DFT results

| compound | case | functional | remark | result |
|---|---|---|---|---|
| α-cristobalite SiO2(101) with a single-silanol surface concentration of 4.9 × 10¹⁴ cm⁻² | reaction O-InMe2* + MeNH2 → O-InMe(NHMe)* + CH4 (co-reactant's ligand exchange; following O-H* + InMe3 → O-InMe2* + CH4; the grafted In is bonded to one O and one OH of the surface), simulation cell of area 1.63 nm² | HSE06-D3(BJ)//r²SCAN+rVV10 with a ωB97M-V cluster correction | r2SCAN+rVV10 missed its lab check on barriers | activation barrier (from the adsorbed state) 1.34 eV; transition-state energy (relative to the separated reactants) 0.30 eV |
| Si(001) 2×1 surface without co-adsorbates | reaction SiHCl* → Si* + HCl(g) (elimination from an adsorbed fragment; the group's Cl leaves with one of its own H atoms) bridging the two atoms of one dimer (Si and Si), surface supercell of 2.36 nm² | r²SCAN+rVV10 | not checked against measurements; a structure isn't fully relaxed; the path was followed in a higher electronic state; the products lie above the transition state; the saddle covers only part of the step | activation barrier 0.76 eV |
| Ge(001) 2×1 surface without co-adsorbates | reaction SiHCl2* → SiCl2* + H* (decomposition of an adsorbed fragment; the group's H moves to a surface Ge atom that is bonded to its site, and its Si atom bonds to a surface Ge atom that is bonded to its site) at neighbouring atoms of two dimers in one row (Ge-SiHCl2 and Ge-H), surface supercell of 2.56 nm² | HSE06-D3(BJ)//r²SCAN+rVV10 | r2SCAN+rVV10 missed its lab check on barriers; the reference surface relaxed to a lower form | activation barrier 0.86 eV; reverse barrier 0.73 eV |
| F/NH-terminated β-Si3N4(0001) (6.0 F/nm², 6.0 NH/nm²) | etch step (*N)2(*NH)SiF + HF(g) + H2O(g) → (*N)(*NH)SiF2 + *NH + H2O(g) (HF breaking the Si-N back bond (to *N), with H2O as the proton's relay), in-plane cell area of 1.50 nm² | RPBE//r²SCAN+rVV10 | r2SCAN+rVV10 missed its lab check on barriers | activation barrier (from the adsorbed state) 1.49 eV; transition-state energy (relative to the separated reactants) 1.16 eV; reverse barrier (from the adsorbed products) 0.41 eV |